With scalar-relativistic r2SCAN, we obtain for an isolated neutral Y–Zr atom pair (unrestricted formalism, lowest electronic state obtained) an expectation value of S² (0.3 Å apart) of 0.75, an expectation value of S² (0.35 Å apart) of 0.75, an expectation value of S² (0.4 Å apart) of 0.75, an expectation value of S² (0.45 Å apart) of 0.76, an expectation value of S² (0.5 Å apart) of 0.76 and an expectation value of S² (0.6 Å apart) of 0.76.
With RPBE, we obtain for a 5-atom Mn cluster on bare Ti-terminated TiN(111) (putative global minimum, unreacted with the surface) (remark: the same calculation in r2SCAN+rVV10 missed its lab check; the program warned about an electronic state; the slab's magnetism may be an artefact) a binding energy per atom against isolated adatoms (positive if bound) of 0.21 eV and an energy to detach one atom as an isolated adatom of 0.10 eV.
With DFT (r2SCAN), we obtain for an Al-atom interstitial in amorphous SiCN:H film material with hydrogen concentration of 21 at.% (q = +3, midgap Fermi level, mean over the most stable site in each supercell) (remark: not checked against measurements; the glass is a bond-switching model; the guest binds to a flaw of the glass in some cells) a solution energy (against bulk Al) of 1.34 eV and a solution energy (against a free Al atom) of -2.24 eV.
Calculations on the aqueous cleavage of the Hf-O bond of Hf(OH)3-OZr(OH)3 (a cluster model of doped or mixed HfO2) by OH⁻ (3 further explicit waters, etchant at 1 mol/L, hydrolysis) with LC-ωPBE-D3(BJ)/SMD//B3LYP-D4 (remark: this method missed its lab check; the change with temperature is unreliable; the metal has fewer neighbors than in many solids, so may react far more easily than its film; the metal may hold too few waters; ωB97M-V's barriers on metals are below measured ones; forms with a further bridge, which can be much lower, were left out) yield a log10 of the Eyring rate per bond in s⁻¹ (80 °C, 1 mol/L of etchant) of 5.0.
With r2SCAN+rVV10, we obtain for a Mo atom (in Cl4Mo; bonded to 4 Cl, and to 2 W of the surface) of the adsorbed product of the step MoCl5 → MoCl4* + Cl* on bare W(110) (coverage 0.88 per nm²) (remark: the product may have lower forms) a shortest bond length Mo-Cl of 2.44 Å, a longest bond length Mo-Cl of 2.59 Å, a bond length Mo-W (to the surface) of 2.50 Å and a height above the adsorbate-free surface's top heavy atom of 2.1 Å.
Calculations on V_O–S complex near the a-Al2O3/a-InGaZn4O7 interface (z = 0.2 Å into amorphous Al2O3, with z = 0 at interface 1) with TASK (remark: one site in one model; shallow levels aren't counted; includes a wider rearrangement of the stack) yield a stable charge with the Fermi level at the VBM of amorphous InGaZn4O7 of 4 e and a stable charge with the Fermi level at the CBM of amorphous InGaZn4O7 of 0.00 e.
Calculations on interstitial H in TiAl [P4/mmm] (most stable site, H next to 2 Al and 4 Ti, H taken from H2 gas) with DFT (r2SCAN) (remark: not checked against measurements; run without spin, though r2SCAN would give the crystal moments) yield a solution energy (without zero-point energy) of -0.11 eV and a solution energy (with zero-point energy) of -0.08 eV.
With r2SCAN with HSE06 band edges, we obtain for a palladium interstitial defect in AlN (aluminum nitride) (using elemental reference phases for the atomic chemical potentials) (remark: a lower state may be missing; not checked against measurements) a formation energy with Fermi level in mid gap of 6.98 eV and a most stable charge with Fermi level in mid gap of 0.00 e.
With DD-RSH-CAM, we obtain for interstitial Au in zinc-blende AlAs [F-43m] a distance from the Au atom to its nearest neighbour, Al (charge +1) of 2.51 Å, a distance from the Au atom to its nearest neighbour, Al (charge 0) of 2.49 Å and a distance from the Au atom to its nearest neighbour, Al (charge -1) of 2.49 Å.
Calculations on the reaction Ru(cymene)(chd)(g) + 16 HCOOH(g) → Ru(s) + 32 CO(g) + 27 H2(g) (chd: 1,3-cyclohexadiene, cymene: p-cymene) with r2SCAN+rVV10//rev-vdW-DF2 (remark: this method missed its lab check, putting depositions too far uphill) yield an electronic reaction energy of 44.34 eV, a reaction free energy with each gas at 1 bar (200 °C) of 9.35 eV, a reaction free energy with each gas at 1 bar (300 °C) of 3.53 eV and a reaction free energy with each gas at 1 bar (400 °C) of -2.33 eV.
With optB88-vdW//rev-vdW-DF2, we obtain for the reaction Mo(PhEt)2(g) + 22/3 (CH3)2NNH2(g) → Mo(s) + 22/3 CH3NCH2(g) + 22/3 HCN(g) + 26/3 CH4(g) (PhEt: ethylbenzene) (remark: this method missed its lab check, putting depositions too far uphill) an electronic reaction energy of 4.03 eV, a reaction free energy with each gas at 1 bar (200 °C) of -9.33 eV, a reaction free energy with each gas at 1 bar (300 °C) of -11.74 eV and a reaction free energy with each gas at 1 bar (400 °C) of -14.15 eV.
With r2SCAN+rVV10, we obtain for a free-standing (-201) film of 6 cation layers cut from β (C2/m) Ga2O3 (indexed on a 12.2 × 3.0 × 5.8 Å cell, 2×1 cell, with 2 HCl taken up on each face per 45 Å² cell) (remark: not checked against measurements) a surface stress along the cell's 6.08 Å edge (positive if tensile) of -0.88 N/m, a surface stress perpendicular to the cell's 6.08 Å edge (positive if tensile) of 0.57 N/m and a magnitude of the shear surface stress along the cell's 6.08 Å edge of 0.00 N/m.
With RPBE//r2SCAN+rVV10, we obtain for the etch step F2(g) → 2 F (together on a further Si), with the surface's Ge-Si and Si-F parted (the first reaction of F2 near the Ge-Si back bond of (*Si)GeF3; once the site has reacted with 2 F2) on Si0.5Ge0.5(100)-(2×1) with one F per dimer atom (Si site with initial d(Si–Si) = 2.35, 2.37, 2.37 Å and d(Si–Ge) = 2.38 Å, 1.22 nm² supercell) (remark: not checked against measurements; one random arrangement of the alloy) an adsorption energy before reaction (negative if bound) of 0.16 eV and a reaction energy (from the separated reactants to the product) of -5.84 eV.
Calculations on the reaction [C2H3O2]* + AlMe2(OiPr) → Me* + [C2H3O2]AlMe(OiPr)* (AlMe2(OiPr) = isopropoxodimethylaluminium) at a full inhibitor layer of acetic acid (bound by AcOH + OH* → C2H3O2* + H2O; 5.4 per nm²) on amorphous Al2O3 surface bearing 7.2 OH groups per nm² (surface cell area 1.11 nm², p = 10 Pa) with transition-state theory on rev-vdW-DF2//r2SCAN+rVV10 (remark: not checked against measurements; one patch of a glass that a learned potential made; the reference layer relaxed to a lower form; the slab has a lower form; with estimated vibrations) yield a log10 of the rate constant of the reaction from the adsorbed state in s⁻¹ (250 °C) of -10.4.
Calculations on the aqueous conversion of [YF(H2O)7]²⁺ (dodecahedral, singlet) to [YF(H2O)8]²⁺ (capped square antiprismatic, singlet) (water gained or lost referenced to the liquid) with PBE0-D3(BJ)/SMD//B3LYP-D4 with no outer waters (remark: not checked against measurements) yield a standard Gibbs energy change at 25 °C of 17.9 kJ/mol.
Calculations on decohesion at a (111) layer of interstitial nitrogen atoms in Si [Fd-3m, no. 227] (1.95 N atoms/nm² (1 per 4 primitive surface cells), charge-neutral supercell, cleaved between atomic layers 2.36 Å apart) with PBEsol on rescaled r2SCAN geometries (remark: not checked against measurements; may be of another magnetic state) yield a change in the rigid work of separation per N atom (from the pure crystal's) of -0.32 eV, a peak traction (in rigid separation, estimated at r2SCAN's peak opening) of 23.4 GPa and a relative change in the peak traction (from the pure crystal's, estimated at r2SCAN's peak opening) of 9.2 %.
Calculations on an isolated neutral Ni–Br atom pair (lowest electronic state found, head-on collision, vs. center-of-mass energy) with scalar-relativistic LDA (remark: not checked against measurements) yield a distance of closest approach (at 1000 eV) of 0.574 Å and a distance of closest approach (at 3000 eV) of 0.3994 Å.
With r2SCAN+rVV10, we obtain for the band of the Si-N stretch of NH2 bonded to Si (mixed with the motion of the slab's own bonds; 3 modes per cell) at the reacting site before the step N-H* + MoCl5 → N-MoCl4* + HCl on β-Si3N4(0001) with 6.0 NH2 and 6.0 NH per nm² (1.5 nm² cell) (remark: not checked against measurements) an infrared intensity (per cell, field normal to the surface) of 63 km/mol.
With DFT (r2SCAN), we obtain for a Ga atom (bonded to 4 O; 3.21 Å from the defect) at interstitial H (charge +1; as a hydroxyl; nearest metals Zn at 2.5 Å, In at 2.7 Å, Ga at 3.2 Å, Ga at 3.4 Å and Zn at 3.5 Å) in underdense amorphous InGaZnO4 of density 5.24 g/cm³ (remark: such values missed their lab check; a learned potential made the glass) a quadrupole coupling C_Q of ⁷¹Ga of -12.2 MHz and a field-gradient asymmetry η of 0.80.
Calculations on the gas-phase reaction Al(iPr)3 + NH3 → Al(iPr)2(NH2) + C3H8 with transition-state theory on r2SCAN-D4//PBE0-D3(BJ) (remark: not checked against measurements; the barrier from the reactants' complex may be much higher) yield a log10 of the rate per molecule in s⁻¹ under 100 Pa of the co-reactant (200 °C) of 3.3, a log10 of the rate per molecule in s⁻¹ under 100 Pa of the co-reactant (300 °C) of 3.0 and a log10 of the rate per molecule in s⁻¹ under 100 Pa of the co-reactant (400 °C) of 2.9.
With harmonic transition-state theory on RPBE//rev-vdW-DF2, we obtain for the reaction CF3C(O)O* → CF3CO* + O* on Ir(211) a log10 of the forward rate constant in s⁻¹ (200 °C) of -3.1, a log10 of the forward rate constant in s⁻¹ (300 °C) of -0.4, a log10 of the forward rate constant in s⁻¹ (400 °C) of 1.5 and a log10 of the backward rate constant in s⁻¹ (300 °C, per site at unit coverages) of -1.1.
Calculations on the band of the O-C stretch of CH3 bonded to O (mixed with the Hf-O stretch of O bonded to C and Hf; the highest in wavenumber of 3 such; one mode per cell) at the reacting site after the step O-H* + Hf(OMe)4 → O-Hf(OMe)3* + MeOH on alpha-cristobalite SiO2 (101) surface carrying 4.9 × 10¹⁴ single silanols/cm² (cell covering 1.6 square nanometres) with DFT-PBEsol (remark: not checked against measurements; the product may have lower forms) yield an infrared intensity (per cell, field normal to the surface) of 180 km/mol.
Calculations on the gas-phase dissociative ionization e⁻ + SiCl2(NHtBu) → SiCl(NHtBu)⁺ + Cl + 2 e⁻ with r2SCAN-D4//ωB97X-D3(BJ) (remark: not checked against measurements) yield a thermochemical threshold energy at 0 K of 11.12 eV.
With r2SCAN+rVV10, we obtain for one NH3 molecule in amorphous silicon oxycarbide with 9% C and no H (modelled as Si42C10O64) (at one cell's bottleneck, in a ring of 9 Si and 9 O atoms, centred 2.39 Å from the nearest atom of the undisturbed glass, closest contact H to O 2.17 Å) (remark: the glass is a bond-switching model; for the intact gas, which may also react with the glass) a length of the hop over the barrier of 3.2 Å, a largest net move of an atom of the glass in the hop over the barrier of 0.4 Å, a barrier of that single hop from its shallower side (at coarser settings) of 0.08 eV and a barrier of that single hop from its deeper side (at coarser settings) of 0.40 eV.